formula, symmetry, case, functional, result
Gd5 Si3, "P63/mcm, No. 193", -, DFT (r2SCAN), calculated band gap 0.00 eV
Sc2 Si2 Y1, "I4/mmm, No. 139", -, DFT (r2SCAN), volume per atom 21.2 Å3/atom
Al2 Ca3 O12 Te2, "I41/acd, No. 142", -, DFT (r2SCAN), net magnetic moment μ 0.00 μB/atom
eta-carbide-type Ti4Ir2O, -, NSP calculation, DFT (r2SCAN), formation energy from the elements -1.43 eV per atom